Simulation summary

1. Pd$_{3}$PuC (space group Pm$\bar{3}$m): HSE06 near-Fermi-level density of states (DOS, window half-width ≈ 0.2 eV) 1.106 states/eV per atom, near-E$_{F}$ spin polarization 58.31 %, highest spin moment of any atom 4.889 Bohr magnetons
2. infinite-layer CuSrO$_{2}$ (space group P4/mmm), (100) biaxial strain, ε$_{∥}$ = -3.6%, ε$_{⊥}$ = 0: r²SCAN near-Fermi-level density of states (DOS, window half-width ≈ 0.2 eV) 0.167 states/eV per atom, mean Fermi speed 7.047 10⁵ m/s, energy difference ΔE with respect to the unstrained lattice 32.84 meV per atom, mean biaxial stress (tension positive) -12.26 GPa
3. InAs (indium arsenide) (space group P6$_{3}$/mmc): LDA (VWN) near-Fermi-level density of states (DOS, window half-width ≈ 0.2 eV) 0.411 states/eV per atom, mean Fermi speed 7.660 10⁵ m/s
4. CuO (cupric oxide) (space group P6$_{3}$mc): PBEsol near-Fermi-level density of states (DOS, window half-width ≈ 0.2 eV) 1.181 states/eV per atom
5. CoIrFe$_{4}$Si$_{2}$ (space group P$\bar{4}$m2): r²SCAN near-Fermi-level density of states (DOS, window half-width ≈ 0.2 eV) 0.432 states/eV per atom, near-E$_{F}$ spin polarization 0.57 %, highest spin moment of any atom 2.937 Bohr magnetons, M$_{orb}$ for the most magnetic atomic species 0.039 Bohr magnetons
6. Ni$_{2}$AuCuCo (space group P4mm), +0.8% equibiaxial strain in (001): PBEsol near-Fermi-level density of states (DOS, window half-width ≈ 0.2 eV) 0.989 states/eV per atom, near-E$_{F}$ spin polarization -57.09 %, highest spin moment of any atom 1.800 Bohr magnetons, energy difference ΔE with respect to the unstrained lattice 0.592 meV per atom, mean biaxial stress (tension positive) 0.856 GPa
7. Ru$_{4}$RhHf$_{5}$ (space group P4/mmm), +1% equibiaxial strain in (001): r²SCAN (remark: doubtful) near-Fermi-level density of states (DOS, window half-width ≈ 0.2 eV) 0.319 states/eV per atom, energy difference ΔE with respect to the unstrained lattice 4.138 meV per atom
8. Y4Zn2Al (space group R-3m), on the lattice of Ca4Zn2Al: PBEsol near-Fermi-level density of states (DOS, window half-width ≈ 0.2 eV) 1.236 states/eV per atom
9. TiCu2Al (space group Fm-3m): HSE06 near-Fermi-level density of states (DOS, window half-width ≈ 0.2 eV) 0.325 states/eV per atom, mean Fermi speed 6.672 10⁵ m/s
10. Fe3Co3Ni2 (space group Fmmm): PBEsol near-Fermi-level density of states (DOS, window half-width ≈ 0.2 eV) 0.966 states/eV per atom, near-E$_{F}$ spin polarization -43.43 %, highest spin moment of any atom 2.596 Bohr magnetons
11. RhRbCs$_{2}$O$_{6}$ (space group Fm$\bar{3}$m): optB88-vdW (remark: doubtful: the average over energy may be far from the value at the Fermi level itself, and can even change the other way) near-Fermi-level density of states (DOS, window half-width ≈ 0.2 eV) 1.462 states/eV per atom
12. Al$_{2}$CoIr$_{2}$FeMn$_{2}$ (space group P$\bar{4}$m2): TM near-Fermi-level density of states (DOS, window half-width ≈ 0.2 eV) 0.656 states/eV per atom, near-E$_{F}$ spin polarization 96.13 %, highest spin moment of any atom 2.832 Bohr magnetons
13. Pt$_{5}$Rh (space group Cmmm): mBEEF near-Fermi-level density of states (DOS, window half-width ≈ 0.2 eV) 1.748 states/eV per atom
14. Al3Mo2Cu (space group P4/mmm): rev-vdW-DF2 near-Fermi-level density of states (DOS, window half-width ≈ 0.2 eV) 0.545 states/eV per atom
15. Ir$_{2}$PtSi$_{2}$ (space group P$\bar{3}$m1): optB88-vdW near-Fermi-level density of states (DOS, window half-width ≈ 0.2 eV) 0.546 states/eV per atom
16. Ru2Ir4CoCu (space group C222): r²SCAN near-Fermi-level density of states (DOS, window half-width ≈ 0.2 eV) 1.020 states/eV per atom, near-E$_{F}$ spin polarization -3.14 %, highest spin moment of any atom 1.841 Bohr magnetons
17. ZnNi$_{6}$Mn (space group P$\bar{6}$m2), uniaxial strain ε = -3.6% along [1$\bar{1}$00]: PBEsol near-Fermi-level density of states (DOS, window half-width ≈ 0.2 eV) 1.075 states/eV per atom, near-E$_{F}$ spin polarization -27.60 %, highest spin moment of any atom 2.989 Bohr magnetons, σ (uniaxial, tension positive) -8.643 GPa
18. Sc2N (space group P63mc): r²SCAN near-Fermi-level density of states (DOS, window half-width ≈ 0.2 eV) 0.698 states/eV per atom
19. RuSc$_{6}$Te$_{2}$ (space group P$\bar{6}$2m), uniaxial strain ε = -0.75% along [1$\bar{1}$00]: rSCAN (remark: doubtful: the cells may differ in a second way, such as a distortion that only some of them made, so their differences needn't come from the stated change) near-Fermi-level density of states (DOS, window half-width ≈ 0.2 eV) 0.919 states/eV per atom
20. Co$_{2}$Ni (space group Fd$\bar{3}$m): BEEF-vdW near-Fermi-level density of states (DOS, window half-width ≈ 0.2 eV) 1.466 states/eV per atom, near-E$_{F}$ spin polarization -80.35 %, polycrystalline shear modulus in the Voigt-Reuss-Hill approximation 72.66 GPa, Young's modulus (Voigt–Reuss–Hill average) 191.1 GPa, C$_{11}$ 249.9 GPa, C$_{12}$ 133.3 GPa
21. GaPt$_{6}$Nb (space group P4/mmm): MS2 near-Fermi-level density of states (DOS, window half-width ≈ 0.2 eV) 0.331 states/eV per atom
22. Cu$_{5}$Ni (space group Cmmm), 2.5 GPa: vdW-DF2 near-Fermi-level density of states (DOS, window half-width ≈ 0.2 eV) 0.380 states/eV per atom
23. Dy2BiO2 (space group I4/mmm), at 5 GPa: PBEsol near-Fermi-level density of states (DOS, window half-width ≈ 0.2 eV) 2.789 states/eV per atom, near-E$_{F}$ spin polarization -95.69 %, highest spin moment of any atom 4.758 Bohr magnetons
24. AgF$_{2}$ (silver(II) fluoride) (space group Cmce), +1% equibiaxial strain in (010): LDA near-Fermi-level density of states (DOS, window half-width ≈ 0.2 eV) 0.566 states/eV per atom, energy difference ΔE with respect to the unstrained lattice 1.271 meV per atom, mean biaxial stress (tension positive) 1.677 GPa
25. HfW$_{2}$S$_{5}$Te (space group P3m1): vdW-DF-C09 near-Fermi-level density of states (DOS, window half-width ≈ 0.2 eV) 0.166 states/eV per atom
26. AlSnIr$_{2}$Zr$_{2}$ (space group P$\bar{6}$m2), with the lattice vectors of Zr$_{2}$Ir$_{2}$GaAl: LDA near-Fermi-level density of states (DOS, window half-width ≈ 0.2 eV) 0.732 states/eV per atom
27. CoIr2Pd3 (space group R32), on the lattice of CoNi2Pd3: r²SCAN near-Fermi-level density of states (DOS, window half-width ≈ 0.2 eV) 1.218 states/eV per atom, near-E$_{F}$ spin polarization 4.66 %, highest spin moment of any atom 2.053 Bohr magnetons
28. In$_{2}$Cu$_{2}$Rh$_{4}$BC (space group I4/mmm), sheared by +2.25% between the [110] and [001] axes: AM05 near-Fermi-level density of states (DOS, window half-width ≈ 0.2 eV) 0.332 states/eV per atom
29. Sn$_{2}$Ir (space group Fm$\bar{3}$m): BLYP near-Fermi-level density of states (DOS, window half-width ≈ 0.2 eV) 0.490 states/eV per atom, mean Fermi speed 6.840 10⁵ m/s
30. ReNaF$_{6}$ (space group Fm$\bar{3}$m): PBEsol (remark: doubtful: the average over energy may be far from the value at the Fermi level itself, and can even change the other way) near-Fermi-level density of states (DOS, window half-width ≈ 0.2 eV) 0.964 states/eV per atom
31. Pb$_{4}$Sc$_{2}$Y (space group Immm): PBEsol near-Fermi-level density of states (DOS, window half-width ≈ 0.2 eV) 0.577 states/eV per atom
32. Cu$_{3}$Ag$_{2}$Co$_{2}$ (space group R3m), 3 GPa: TM near-Fermi-level density of states (DOS, window half-width ≈ 0.2 eV) 0.536 states/eV per atom, near-E$_{F}$ spin polarization -44.79 %, highest spin moment of any atom 1.781 Bohr magnetons